Simulation summary

wurtz-stannite HgAg2GeS4 was studied in HSE, where its calculated band-gap energy equals 1.3 eV.

Within HSE, Al2Zn3S6 (R3, no. 146) is found to have a calculated band-gap energy of 3.9 eV.